{"formula": "PbSe", "sg": "P63/mmc", "case": "(10-10) surface, 7.3 Å film", "xc": "r2SCAN meta-GGA", "EA [eV]": 4.09, "measured": "PbSe (Fm-3m): electron affinity = 4.2 eV"}
{"formula": "MoWTe₃Se", "case": "two-dimensional structure", "xc": "TPSS", "remark": "doubtful", "EA [eV]": 3.57}
{"formula": "AlIn₄As₃Sb₂", "sg": "R3m", "case": "(112̄0)-oriented surface, 4.4 Å thick layer", "xc": "HSE12", "remark": "doubtful: this k-mesh is coarse for a metal", "EA [eV]": 3.37}
{"formula": "C", "sg": "P6/mmm", "case": "sheet, 2 layers", "xc": "rMGGAC", "remark": "doubtful: the k-points may have missed a band edge, or a crossing of bands", "EA [eV]": 4.03, "measured": "C (graphene, P6/mmm): electron affinity = 4.6 eV (monolayer)"}
{"formula": "Mg₅CaP₄", "sg": "P3̄m1", "case": "(112̄0)-oriented surface, 6.3 Å thick layer", "xc": "HSE06 hybrid DFT", "EA [eV]": 3.32}
{"formula": "AgInSe2", "sg": "Pna21", "case": "(100) surface, 14.6 Å film", "xc": "optB88-vdW", "EA [eV]": 5.02}
{"formula": "Fr₂PoCl₄Br₂", "sg": "I4/mmm", "case": "(100)-oriented surface, 7.7 Å thick layer", "xc": "HSE12", "EA [eV]": 3.18}
{"formula": "half-Heusler ZnLiAs", "sg": "F4̄3m", "case": "(110)-oriented surface, 8.3 Å thick layer", "xc": "r2SCAN meta-GGA", "EA [eV]": 2.76}
{"formula": "W2MoS4Te2", "case": "sheet", "xc": "SCAN", "remark": "doubtful", "EA [eV]": 3.39}
{"formula": "AgYSrSSe₂", "sg": "Cmcm", "case": "(110)-oriented surface, 3.9 Å thick layer", "xc": "HSE06 hybrid DFT", "EA [eV]": 3.17}
{"formula": "ordered Si₀.₅Ge₀.₅", "sg": "P4₁22", "case": "(001)-oriented surface, H-terminated 6.9 Å slab", "xc": "HISS", "EA [eV]": 3.21}
{"formula": "CaPtH4", "case": "(001) film, about 10 Å thick (on the ordered crystal's own axes), with F for the outermost H", "xc": "DFT-LDA", "EA [eV]": 3.38}